PbGe3TeSe3 [Cm] by PBE → compression modulus 30 GPa
PbGeSe2 [Pmc21] by rVV10 → compression modulus 32 GPa
Ga4Al2N5P [P3m1] by PET-MAD-S 1.6 (machine-learned potential) → compression modulus 166 GPa
Cd4ZnHgSSe5 [P1] by PET-OMat-S+D3(BJ) (machine-learned potential) → compression modulus 52 GPa
Ge4STe3 [Cm] by PET-MAD-S 1.6 (machine-learned potential) → compression modulus 31 GPa
zinc-blende gallium monoarsenide [F-43m] by PBE (remark: doubtful: the k-mesh, or the interpolation on it, may be too coarse) → compression modulus 52 GPa; vs experiment: bulk modulus 74.8 GPa (zincblende)
RbBa2PCl2 [P-6m2] by PET-OMAD-S (machine-learned potential) → compression modulus 26 GPa
Nb2Co2NiPtSi4 [C222] by MACE-MPA-0 (machine-learned potential) → compression modulus 233 GPa
MgCd2Zn3O6 [P31m] by PBEsol → compression modulus 123 GPa
TaNbN2 [Imm2] by PET-MAD-S 1.6 (machine-learned potential) → compression modulus 272 GPa
Li2Zn2SbP [P-4m2] by PET-MAD-S 1.6 (machine-learned potential) → compression modulus 53 GPa
Au3CuSn4 [C2/m] by PET-MAD-S 1.6 (machine-learned potential) → compression modulus 80 GPa